DFT results

Task: estimate the Boltzmann equation in r2SCAN+rVV10 result for Be1 Ge1 P2 (space group No. 122).
Answer: share of the lattice thermal conductivity that is tunnelling between modes at 300 K by the Boltzmann equation in r2SCAN 0.39 %, ratio of the best direction's lattice thermal conductivity to the worst's at 300 K by the Boltzmann equation in r2SCAN 1.05, lattice thermal conductivity in its worst direction at 300 K by the Boltzmann equation in r2SCAN 65.95 W/(m K), mean width of the phonons, as a share of their frequency, at 300 K by the Boltzmann equation in r2SCAN 0.21 % and mean lattice thermal conductivity at 300 K by the Boltzmann equation in r2SCAN 66.97 W/(m K)

Q: What does HSE06 give for ordered ZnTe0.25Se0.75 (space group No. 160)?
A: The theoretical least direct gap is 1.48 eV.

Q: What does r²SCAN give for Tl2Te3 (dithallium tritelluride) (space group No. 9)?
A: The bulk modulus is 17 GPa.

Task: estimate the linear response in r2SCAN result for Ba4 Nb3 O10 (space group No. 139).
Answer: electron-phonon coupling λ 0.23